Simulation summary

formula; space group; system; functional; calculated band gap [eV]
Sr2MgS3 (strontium magnesium sulfide); P-3m1; same cell size and shape as Ca2MgS3; M06-2X; 5.3
Ge2SSe3; P-1; same cell size and shape as Hf2SSe3; HSE06; 0.5
SrCu2Sn2 intermetallic; C2/m; -; LDA; 0.0
CsBeAs (cesium beryllium arsenide); P4/nmm; -; HSE06; 1.3
Co4GaAlSn2 intermetallic; Pmmm; -; WC; 0.0
CdZnS2 (cadmium zinc sulfide); R3m; uniaxial strain ε = -2.4% along [0001]; WC; 1.3
thortveitite (scandium pyrosilicate); C2/m; at 6 GPa; PBEsol; 4.5
K2NaLiCu4Se4; C2/m; -; HISS; 1.8